Simulation summary

crystal & symmetry & case & theory & remark & vacancy trapping energy of interstitial helium neglecting zero-point energy (positive when trapping is favorable) [eV] \\
\hline
ruthenium dioxide & P4_2/mnm, tetragonal & bound He–vacancy pair, with the vacancy on the O site,, helium with 3 Ru and 1 O in its coordination shell & DFT (r2SCAN) & not checked against measurements; run without spin, though r2SCAN would give the crystal moments & 1.48 \\